DFT results

With vdW-DF2, we obtain for the Sn$_\text{Mn}$ defect in CaMnF$_{5}$ (space group C2/c) (1 out of 4) (remark: not the ground state) a calculated energy of the lowest unoccupied state relative to the highest occupied state of 0.000 eV.
Calculations on an atomically thin sheet of TiSnPtS$_{6}$ (space group R3) (N = 2 layers) with r2SCAN+D3(BJ) yield a hole conductivity effective mass (directional harmonic mean) of 0.512 mₑ.
With PET-OMAD-S (machine-learned potential), we obtain for ordered CsCdBr$_{2.5}$Cl$_{0.5}$ (space group I4/mmm) a volume per atom of 32.2 Å³ per atom.
With rVV10, we obtain for Re2SSeTe2 (space group P-1) a min. optical phonon freq. at Γ (imag. as negative) of 97.21 cm⁻¹.
With DFT-r2SCAN, we obtain for Ca3Hf2TaN6 (space group C2/m) a volume per atom of 12.6 Å³ per atom.
With DFT-r2SCAN, we obtain for ordered MgAl$_{1.5}$In$_{0.5}$Te$_{4}$ (space group Pm) a volume per atom of 33.6 Å³ per atom.
With DFT-r2SCAN, we obtain for the (0001) surface of Ca3InN3 (space group P63/m) (10.0 Å film) a calculated minimum direct band gap of 1.241 eV.
Calculations on Ga$_{5}$Al$_{2}$As$_{7}$ (space group Imm2) with DFT (LDA) yield a calculated largest E$_{g}$ near the Fermi energy of 0.696 eV and a calculated energy of the lowest unoccupied state relative to the highest occupied state of 0.696 eV.